formula	space group	theory	mean Te-site bond distance (CN = 3) [Å]
Sn3GeTe8	P2/m	PBE+D3(BJ)	3.005